## amorphous SiO$_{2}$ surface bearing 4.1 OH groups per nm², reaction O-H* + HfCp(NMe2)3 → O-Hf(C5H5)(NMe2)2* + HNMe2 (HfCp(NMe2)3 = (cyclopentadienyl)tris(dimethylamido)hafnium) at a full inhibitor layer of CF3COOH (bound by CF3COOH + OH* → C2O2F3* + H2O; 3.4 per nm²), less one molecule per cell,, 1.45 nm² surface unit cell
r2SCAN+rVV10 results
remark: one patch of a glass that a learned potential made; the slab has a lower form
Bader charge of the reacting O atom at the transition state: -1.53 e
Bader charge of the reacting H atom at the transition state: 0.58 e
Bader charge of the reacting Hf atom at the transition state: 2.34 e
Bader charge of the reacting N atom at the transition state: -1.23 e

## amorphous HfO$_{2}$ surface bearing 6.7 OH groups per nm², reaction O-[C4H12NSi]* + MoO2Cl2 → O-MoO2Cl* + [C4H12NSi]Cl at a full inhibitor layer of bis(dimethylamino)dimethylsilane (bound by SiMe2(NMe2)2 + H* → SiC4H12N* + C2H7N; 1.7 per nm²), less one molecule per cell,, 1.19 nm² surface unit cell
r2SCAN+rVV10 results
remark: one patch of a glass that a learned potential made
Bader charge of the reacting O atom at the transition state: -1.25 e
Bader charge of the reacting Si atom at the transition state: 2.98 e
Bader charge of the reacting Mo atom at the transition state: 2.63 e
Bader charge of the reacting Cl atom at the transition state: -0.72 e